First-principles data

vacuum-separated Hf0.5Zr0.5O2 (111) slab containing 5 cation planes and constructed from the non-centrosymmetric orthorhombic structure (space group Pca2_1), P ∥ c, alternating Hf/Zr planes, 4 O_ads (peroxo) per face per 45 Å² by LDA on r²SCAN+rVV10 geometries (remark: not checked against measurements) → vacuum level at the polarization's positive face minus that at its negative face -1.02 eV